Crystal	Symmetry	Method	Formation energy [eV per atom]
Na2TiOS2	P21/c	DFT (r2SCAN)	-1.94
Ti-Ta-Ru compound Ti2TaRu	P4/mmm, No. 123	DFT (r2SCAN)	-0.39
strontium silver telluride SrAg2Te2	Pnma, No. 62	r2SCAN+rVV10	-0.82
Na4FeCl6F	F-43m, No. 216	r2SCAN+U+rVV10	-1.77